RuVO3 (space group R3c); DFT (PBE); E_form: -1.6 eV/atom
MgNa₂Cl₄ (space group Pbam); TPSS (remark: doubtful: it includes the strain energy of another functional's geometry); E_form: -1.9 eV/atom
SnGeSi₂O₈ (space group P3); SevenNet-l3i5 (machine-learned potential); E_form: -2.1 eV/atom
ordered WGe₀.₅Si₁.₅ (space group Amm2); DFT (PBEsol) (remark: doubtful: it includes the strain energy of another functional's geometry); E_form: -0.3 eV/atom
Ni2Ge (space group P63/mmc); DFT (PBEsol); E_form: -0.3 eV/atom; vs experiment: Ni2Ge (Pnma): formation enthalpy = -110.1 kJ/mol, or -0.3804 eV/atom
TaNi3 (space group Pmmn); DFT (r2SCAN) (remark: doubtful: it includes the strain energy of another functional's geometry); E_form: -0.3 eV/atom
NiPtCo (space group P4/nmm); DFT (PBE) (remark: doubtful: it includes the strain energy of another functional's geometry); E_form: 0.0 eV/atom
WGeSi (space group Amm2); DFT (PBEsol); E_form: -0.2 eV/atom
K2PdAs2 (space group Cmcm); DFT (PBE) (remark: doubtful: it includes the strain energy of another functional's geometry); E_form: -0.5 eV/atom
auricupride (Cu₃Au); DFT-LDA; E_form: 0.0 eV/atom; vs experiment: formation enthalpy = -26.8 kJ/mol (L12)
Zr₂HfSSe₅ (space group Cm); PET-OMAD-S+D3(BJ) (machine-learned potential); E_form: -1.4 eV/atom
Zr₃HfSi₄Se₄ (space group I4mm); DFT (PBE) (remark: doubtful: it includes the strain energy of another functional's geometry); E_form: -1.1 eV/atom
Ge₄SSeTe₂ (space group Pm); DFT-LDA; E_form: -0.1 eV/atom
shandite-type Ni3Sn2S2 (space group R-3m); PET-OMat-S (machine-learned potential); E_form: -0.4 eV/atom
SnO (tin monoxide) (space group Pmn2₁), freestanding sheet, 1 monolayer; rev-vdW-DF2; E_form: -1.3 eV/atom
Sn₂CGe (space group R3m); SevenNet-0 (machine-learned potential) (remark: doubtful: it relaxed to a cell whose proportions differ from the given one's by over 8%); E_form: 0.6 eV/atom